Computed values

Crystal; Space group; System; Method; Remark; Result
baddeleyite-type TiO2; P21/c; (010) biaxial strain, ε_∥ = -1.5%, ε_⊥ = 0; PET-OMat-S (machine-learned potential); -; "elastic strain energy 4.814 meV per atom; average in-plane normal stress (+ tensile, − compressive) -5.531 GPa"
Ta3NbC4; R-3m; +1.5% biaxial strain in the (0001) plane; LDA; doubtful; elastic strain energy 9.262 meV per atom
K2SnO3 (potassium tin oxide); Pnma; +3% (100) biaxial strain; MACE-MPA-0 (machine-learned potential); -; "elastic strain energy 8.719 meV per atom; average in-plane normal stress (+ tensile, − compressive) 2.340 GPa"
ordered GeTe0.5Se0.5; R3m; -3% (0001) biaxial strain; CHGNet 0.3.0 (machine-learned potential); -; "elastic strain energy 3.054 meV per atom; average in-plane normal stress (+ tensile, − compressive) -0.630 GPa"
Si8C7Ge; Pm; +0.75% [001] uniaxial strain; PET-OMat-S (machine-learned potential); -; "elastic strain energy 0.659 meV per atom; applied uniaxial stress (σ > 0 for tension) 2.368 GPa"
Cr3Ge (chromium germanide); Pm-3n; -2% (001) biaxial strain; PET-OMAD-S (machine-learned potential); -; "elastic strain energy 15.30 meV per atom; average in-plane normal stress (+ tensile, − compressive) -10.92 GPa"
NbP (niobium phosphide); I41md; under uniaxial strain of +3% in the [001] direction, other dimensions fixed; PET-MAD-S 1.6 (machine-learned potential); -; "elastic strain energy 10.36 meV per atom; applied uniaxial stress (σ > 0 for tension) 6.851 GPa"
CuMnSb (copper manganese antimonide); I-4m2; under uniaxial strain of +2% in the [110] direction, other dimensions fixed; PET-OMat-S (machine-learned potential); doubtful; "elastic strain energy 2.179 meV per atom; applied uniaxial stress (σ > 0 for tension) 1.784 GPa"